hexagonal AlB2 (space group #191), on the lattice of MgB2
functional: DFT-HSE06
average DOS within approximately ±0.2 eV of the Fermi level: 0.123 states/eV per atom